crystal & space group & case & functional & remark & result \\
\hline
amorphous oxide of Ga and Zn in the atomic ratio 1:1 & - & O atom (bonded to 1 Ga and 2 Zn; 2.74 Å from the defect) at an O vacancy holding one H (charge +1; as H on metal; the missing O was bonded to 2 Ga and 1 Zn; nearest metals Ga at 1.5 Å, Ga at 2.1 Å, Zn at 2.3 Å, Ga at 3.3 Å and Ga at 3.4 Å) & LAK on r2SCAN geometries & such values missed their lab check; a learned potential made the glass & quadrupole coupling C_Q of ¹⁷O -2.61 MHz \\
trigonal Ta₂N & P-31m & vacancy-mediated zinc diffusion, Ta-site substitutional–vacancy pair, vacancy also on the Ta site & RPBE on r2SCAN geometries & not checked against measurements & solute-vacancy binding energy (positive if they attract) 0.21 eV \\
thermal ALD of CoAl on Al/Co-terminated CoAl(110) using CoH(PF₃)₄ and then Al(CH₃)₃ & - & doses: 10 Pa for 2 s then 100 Pa for 10 s, with 5 s purges & a mean-field microkinetic model on rev-vdW-DF2 (worse than guessing on published processes) & this model missed its lab check; growth from the precursor alone may be false; no growth of CoAl, with solid C favoured; that may be false, as this functional puts deposition too far uphill & net Al growth per cycle (300 °C) 0.0050 atoms/nm²; net Al growth per cycle (400 °C) 0.00 atoms/nm² \\
amorphous 1:1:4 indium-gallium-zinc oxide & - & O atom (bonded to 1 In, 1 Ga and 2 Zn; 2.47 Å from the defect) at an O vacancy holding one H (charge +1; as H on metal; the missing O was bonded to 2 Ga and 2 Zn; nearest metals Ga at 1.8 Å, Ga at 1.9 Å, Zn at 2.5 Å, Zn at 2.7 Å and Zn at 3.3 Å) & HSE06 on r2SCAN geometries & such values missed their lab check; a learned potential made the glass; includes a lasting rearrangement of the glass & quadrupole coupling C_Q of ¹⁷O -2.78 MHz \\
amorphous oxide of Ga and Zn in the atomic ratio 2:1 & - & Ga atom (bonded to 5 O; to 4 O without the defect; 3.47 Å from the defect) at interstitial H (charge -1; as a hydroxyl; nearest metals Zn at 2.4 Å, Ga at 2.4 Å, Ga at 2.4 Å, Zn at 2.5 Å and Ga at 2.6 Å) & HSE06 on r2SCAN geometries & such values missed their lab check; a learned potential made the glass; metals trap two of the electrons; includes a lasting rearrangement of the glass & quadrupole coupling C_Q of ⁷¹Ga 13.6 MHz \\
tetragonal (P42/nmc) HfO₂ with Se on 1.56% of the anion sites & - & Hf₃₂O₆₃Se supercell, zero stress & LDA & the same calculation in r2SCAN+rVV10 missed its lab check; the tetragonal cell is distorted, and is tetragonal only on average; the cell is held, and may deform if free & mean static permittivity (at fixed strain) 32.1; lowest principal static permittivity (at fixed strain) 18.9; middle principal static permittivity (at fixed strain) 35.5; highest principal static permittivity (at fixed strain) 41.9 \\
atomic N adsorbed on β-Si3N4(0001) with 6.0 Cl and 6.0 NH per nm² & - & coverage 0.67 per nm², reacted: NCl (with Cl from the surface, on Si) & RPBE-D3//r2SCAN+rVV10 & not checked against measurements; other products may be lower & reactive adsorption energy from the gas (negative if exothermic) -1.84 eV \\
amorphous In-Ga-Zn oxide (In:Ga:Zn = 2:1:2) & - & Zn atom (bonded to 4 O; 2.61 Å from the defect) at an O vacancy holding one H (charge +1; as H on metal; the missing O was bonded to 2 In and 1 Zn; nearest metals In at 2.1 Å, Zn at 2.5 Å, Zn at 2.6 Å, In at 2.7 Å and Zn at 3.2 Å) & HSE06 on r2SCAN geometries & such values missed their lab check; a learned potential made the glass & quadrupole coupling C_Q of ⁶⁷Zn -18.4 MHz \\